Formula  Space group  System  Theory  Remark  Result
MgInAlO4  Cm  -  HSE  -  computed largest energy gap near the Fermi level 4.064 eV; computed highest occupied to lowest unoccupied eigenvalue gap 4.064 eV
Ba3SrTa2O9  P-3m1  rubidium dopant on a barium site (Rb_Ba) (12-fold site), with 16.7% rubidium  HISS  -  computed largest energy gap near the Fermi level 5.040 eV; computed highest occupied to lowest unoccupied eigenvalue gap 0.000 eV; net spin magnetisation per cell 1 μ_B; maximum local spin moment 0.172 μ_B
ZnN6  P1  In substituting for Zn, 1 in 4  DD-r2SCANH  doubtful  computed largest energy gap near the Fermi level 3.011 eV
InGa5Al2As8  R3m  -  r2SCAN+rVV10  -  computed largest energy gap near the Fermi level 0.659 eV; computed highest occupied to lowest unoccupied eigenvalue gap 0.659 eV